DFT results

C10H18N4O2 in P21212; r2SCAN+rVV10; splitting of the top two valence bands: 0.14 eV
LaNa<sub>3</sub>S<sub>3</sub> in #148; r2SCAN+rVV10; splitting of the top two valence bands: 0.09 eV
C<sub>16</sub>H<sub>13</sub>Cl<sub>2</sub>FN<sub>2</sub>OS in #2; r2SCAN+rVV10; splitting of the top two valence bands: 0.08 eV
CrLaO4Cl in C2/m; r2SCAN; splitting of the top two valence bands: 0.27 eV
Bi<sub>3</sub>Ba<sub>4</sub>LiO<sub>12</sub> in #229; r2SCAN; splitting of the top two valence bands: 0.00 eV
SmHoNCl3 in C2/m; r2SCAN+rVV10; splitting of the top two valence bands: 0.54 eV
NpAuNa<sub>2</sub>O<sub>6</sub> in #12; r2SCAN; splitting of the top two valence bands: 0.08 eV
AlY<sub>4</sub>SiO<sub>8</sub>N in #14; r2SCAN; splitting of the top two valence bands: 0.00 eV
C10H10N4O in Cc; r2SCAN+rVV10; splitting of the top two valence bands: 0.17 eV
Ho<sub>2</sub>SmLi<sub>3</sub>S<sub>6</sub> in #12; r2SCAN; splitting of the top two valence bands: 0.08 eV
Tl<sub>5</sub>I<sub>3</sub>Br<sub>2</sub> in #12; r2SCAN+rVV10; splitting of the top two valence bands: 0.44 eV
C<sub>4</sub>H<sub>10</sub>N<sub>8</sub>NiS<sub>2</sub> in #15; r2SCAN+rVV10; splitting of the top two valence bands: 0.00 eV
Ra2Ca2Bi2S in I4/mmm; r2SCAN+rVV10; splitting of the top two valence bands: 0.00 eV
MgN<sub>2</sub>O<sub>6</sub> in #164; r2SCAN+rVV10; splitting of the top two valence bands: 0.19 eV
BaAs<sub>2</sub> in #7; r2SCAN+rVV10; splitting of the top two valence bands: 0.00 eV
Ca<sub>3</sub>Cs<sub>4</sub>F<sub>10</sub> in #139; r2SCAN; splitting of the top two valence bands: 0.00 eV
Nb2SrFr2O7 in C2/m; r2SCAN; splitting of the top two valence bands: 0.00 eV
Al<sub>2</sub>Mg<sub>2</sub>CaN<sub>4</sub> in #8; r2SCAN; splitting of the top two valence bands: 0.35 eV
K2BaCaCl6 in P21/c; r2SCAN+rVV10; splitting of the top two valence bands: 0.00 eV
YAgK<sub>2</sub>Cl<sub>6</sub> in #14; r2SCAN+rVV10; splitting of the top two valence bands: 0.00 eV
RbCsSiTe<sub>2</sub>S in #12; r2SCAN+rVV10; splitting of the top two valence bands: 0.05 eV
ZrTeO5 in C2/c; r2SCAN; splitting of the top two valence bands: 0.21 eV
PaNS in #129; r2SCAN; splitting of the top two valence bands: 0.00 eV
NdP<sub>3</sub>O<sub>9</sub> in #20; r2SCAN; splitting of the top two valence bands: 0.00 eV
C<sub>15</sub>H<sub>14</sub>N<sub>3</sub>O<sub>2</sub>Pd in #2; r2SCAN+rVV10; splitting of the top two valence bands: 0.42 eV
ErNaSe<sub>2</sub> in #166; r2SCAN; splitting of the top two valence bands: 0.00 eV
C<sub>11</sub>H<sub>12</sub>Cl<sub>3</sub>N<sub>2</sub>O<sub>2</sub>PS in #2; r2SCAN+rVV10; splitting of the top two valence bands: 0.15 eV
Na<sub>4</sub>RbBr<sub>5</sub> in #12; r2SCAN+rVV10; splitting of the top two valence bands: 0.00 eV
SnZrSe<sub>3</sub> in #12; r2SCAN+rVV10; splitting of the top two valence bands: 0.17 eV
Rb6BaI8 in Fm-3m; r2SCAN+rVV10; splitting of the top two valence bands: 0.00 eV
K<sub>3</sub>OI in #221; r2SCAN+rVV10; splitting of the top two valence bands: 0.00 eV
CdK<sub>2</sub>Cl<sub>4</sub> in #55; r2SCAN+rVV10; splitting of the top two valence bands: 0.00 eV